A 2D sheet of MoS₆TaW was studied in optB86b-vdW, where its D(E) averaged from about 0.2 eV below to about 0.2 eV above E_F equals 0.343 states/eV per atom.